| Crystal | Case | Theory | Remark | Result |
|---|---|---|---|---|
| gaseous HCOF | name: formyl fluoride | r2SCAN-D4//ωB97X-D3(BJ) | - | adiabatic ionisation energy 12.06 eV |
| gaseous ReOCl2 | name: dichlorooxorhenium | ωB97M-V//ωB97X-D3(BJ) | not checked against measurements; a ground state's spin is unsure | adiabatic ionisation energy 9.18 eV |
| gaseous GeCpMe2 | name: (cyclopentadienyl)dimethylgermanium | ωB97M-V//ωB97X-D3(BJ) | not checked against measurements | adiabatic ionisation energy 5.73 eV |
| gaseous CHBr2 | name: dibromomethyl radical | PBE0-D3(BJ)//ωB97X-D3(BJ) | - | adiabatic ionisation energy 8.12 eV |
| gaseous NiMe2 | name: dimethylnickel | ωB97M-V//ωB97X-D3(BJ) | not checked against measurements; a ground state's spin is unsure | adiabatic ionisation energy 7.70 eV; EA_adiab 1.61 eV |
| gaseous GeI2 | name: diiodogermylene | r2SCAN-D4//ωB97X-D3(BJ) | not checked against measurements | adiabatic ionisation energy 8.81 eV; EA_adiab 1.94 eV |
| gaseous [GaF3]2 | name: gallium trifluoride dimer | B2GP-PLYP-D3(BJ)//ωB97X-D3(BJ) | not checked against measurements | adiabatic ionisation energy 13.42 eV; EA (vertical) 0.95 eV; adiabatic electron affinity including structural rearrangement of the anion 2.31 eV; VDE of the anion after isomerisation 5.17 eV |
| gaseous InH3(SMe2) | name: (dimethyl sulfide)trihydridoindium | r2SCAN-D4//ωB97X-D3(BJ) | not checked against measurements; DFT may falsely share the charge between the ion's pieces | adiabatic ionisation energy (cation relaxes to weakly associated fragments) 7.97 eV |
| gaseous CF3CF2CF2CF2CF2CF2 | - | ωB97M-V//ωB97X-D3(BJ) | not checked against measurements | adiabatic ionisation energy 8.82 eV |
| gaseous SbOBr2 | name: dibromooxoantimony | CCSD(T)//ωB97X-D3(BJ) | not checked against measurements | adiabatic ionization energy (rearranged cation) 8.69 eV; EA (vertical) 3.80 eV; EA_adiab 4.24 eV; vertical detachment energy (VDE) of the anion 4.45 eV |
| gaseous TiCl3(NSi2H6) | name: trichloro(disilylamido)titanium | ωB97M-V//ωB97X-D3(BJ) | not checked against measurements; the ion is at best metastable | adiabatic ionisation energy 9.59 eV |
| gaseous TiCl4 | name: titanium tetrachloride | PBE0-D3(BJ)//ωB97X-D3(BJ) | not checked against measurements | adiabatic ionisation energy 11.15 eV; EA (vertical) 2.29 eV; EA_adiab 2.84 eV; vertical detachment energy (VDE) of the anion 3.28 eV |
| gaseous Fe(CO)3 | name: tricarbonyliron | B2GP-PLYP-D3(BJ)//ωB97X-D3(BJ) | this method's mean absolute error is over its lab check's limit; spin-contaminated | adiabatic ionisation energy 7.31 eV |
| gaseous Si(SiH3) | name: (silyl)silicon | B2GP-PLYP-D3(BJ)//ωB97X-D3(BJ) | - | adiabatic ionisation energy 7.60 eV |
| gaseous Zn(NHMe) | name: (methylamido)zinc | CCSD(T)//ωB97X-D3(BJ) | not checked against measurements; a ground state's spin is unsure; spin-contaminated; the ion is at best metastable | adiabatic ionisation energy 7.72 eV |
| gaseous [MgF2]2 | name: magnesium difluoride dimer | r2SCAN-D4//ωB97X-D3(BJ) | not checked against measurements | adiabatic ionisation energy 11.52 eV; EA (vertical) 0.66 eV; adiabatic electron affinity including structural rearrangement of the anion 1.50 eV; VDE of the anion after isomerisation 2.44 eV |